Task: estimate the HSE06+D3(BJ) result for H at an interstitial site near the interface between the WS<sub>2</sub> monolayer and its amorphous HfO<sub>2</sub> overlayer (5.6 Å inside a-HfO<sub>2</sub> from interface 2, coordinated by 1 O (q = +1) or 3 Hf (q = -1)) (remark: one site in one model; a metastable level; the H stays a proton, with its electrons on the stack's own atoms; this method missed its lab check).
Answer: ε(0/-1) − E<sub>VBM</sub> (monolayer WS<sub>2</sub>) 0.70 eV, E<sub>C</sub> − ε(0/-1) for monolayer WS<sub>2</sub> 1.37 eV, trap energy E<sub>T</sub> − E<sub>V</sub> for the 0/-1 transition, with respect to the a-HfO<sub>2</sub> valence band 2.01 eV and thermodynamic transition level (0/-1), energy below the conduction band minimum of amorphous HfO<sub>2</sub> 3.55 eV